Task: estimate the r²SCAN result for the (11-20) surface of Mg4Pt2GaGe (P-6m2) (6.5 Å film).
Answer: theoretical energy band gap 0.00 eV

Task: estimate the HSE result for the (10-10) surface of ZrNiGe (P63mc) (14.1 Å film) (remark: doubtful: it includes the strain energy of another functional's geometry).
Answer: γ$_{surf}$ 2.37 J/m^2

Q: What does GGA-PBEsol give for a neutral interstitial hydrogen atom (H$_{i}$) in B$_2$Cr$_3$ (#127) (cell size N$_{atoms}$ = 30)?
A: The average DOS within approximately ±0.4 eV of the Fermi level is 0.765 states/eV per atom.

Q: What does GGA-PBEsol give for MoO$_4$Ta (#65) (remark: without LO-TO splitting)?
A: The highest phonon wavenumber at q = 0 (without LO–TO splitting) is 710 cm⁻¹.